| formula | symmetry | theory | atomic volume [Å^3/atom] |
|---|---|---|---|
| InGaAl2N4 | P-4m2 | r2SCAN | 11.8 |